Computed values

crystal	symmetry	functional	remark	ΔE_mix vs. P4/mmm CaRhN and P4/mmm MgRhN [meV atom⁻¹]
CaMgRh₂N₂	P4/mmm	PBEsol	doubtful: the cell and its end members may not have kept one structure	77.94